Computed values

Q: What does r²SCAN give for MoNiIr [Imm2]?
A: The reflectance (450 nm) is 63 %, the reflectance (550 nm) is 62 %, the reflectance (633 nm) is 64 % and the reflectance (650 nm) is 65 %.

Task: estimate the HSE result for PaCu2Cs2S4 [C2/m, no. 12].
Answer: calculated band gap 1.4 eV

Task: estimate the r2SCAN+rVV10 shifted to the HSE06 gap result for CuPt-ordered In2AsP [R3m].
Answer: refractive index at 589 nm (across c) 3.61 and refractive index at 589 nm (along c) 3.60

Task: estimate the r²SCAN result for Ba2Ag2Zn [C2/m].
Answer: formation energy -0.2 eV per atom

Task: estimate the r²SCAN result for PtLi6Na2O6 [R-3, no. 148].
Answer: distance to the next valence band 0.05 eV

Task: estimate the r²SCAN result for Rh2SbTe3 [Pm, no. 6].
Answer: calculated band gap with spin-orbit coupling 0.00 eV

Q: What does HSE give for RbNaTl2Br4 [P2/m]?
A: The calculated band gap is 3.7 eV.

Q: What does r2SCAN+rVV10 give for Tl3NpCl6 [P21/c]?
A: The mean electron effective mass is 21.00 electron masses.

Q: What does r2SCAN+rVV10 give for KAmSe4 [P4/nbm]?
A: The site moments (Am) is 6.12 μB and the site moments (Se) is -0.06 μB.

Q: What does r²SCAN give for Pd2Cu3Ga8 [Cmmm]?
A: The electrons per atom (filled shells, Ga 4p) is 2.1 and the band centre from the Fermi level (filled shells, Ga 4p) is -3.93 eV.

Q: What does r²SCAN give for Rh3Sr2Sb [P63/mmc, no. 194]?
A: The mean Bader basin volume (Sr) is 17.1 Å³, the mean Bader basin volume (Rh) is 21.8 Å³ and the mean Bader basin volume (Sb) is 22.9 Å³.

Task: estimate the r²SCAN result for ZnAuAgCu [F-43m, no. 216] (remark: metallic, and in good metals electrons carry most of the heat).
Answer: electronic thermal conductivity by Wiedemann Franz at 300 K 130 W/(m K), bulk over shear modulus 5.42, longitudinal sound speed 3.72 km/s, transverse sound speed 1.43 km/s, mean sound speed 1.62 km/s, Debye temperature 196 K and minimum lattice thermal conductivity 0.60 W/(m K)

Task: estimate the r²SCAN result for SnAg3Ba [Imma, no. 74].
Answer: states at Fermi level with spin-orbit coupling 0.37 per eV per atom

Task: estimate the r²SCAN result for Al10PdBa3O20 [C2/m, no. 12].
Answer: electrons per atom (filled shells, O 2p) 5.2 and band centre from the valence band top (filled shells, O 2p) -2.79 eV

Q: What does r²SCAN give for ZnCuYCa [F-43m, no. 216]?
A: The nearest neighbours (Ca–Cu) is 3.06 Å, the nearest neighbours (Ca–Zn) is 3.06 Å and the nearest neighbours (Y–Cu) is 3.06 Å.

Task: estimate the r²SCAN result for Li5AgSe3 [C2/c].
Answer: r2SCAN gap without the coupling 2.34 eV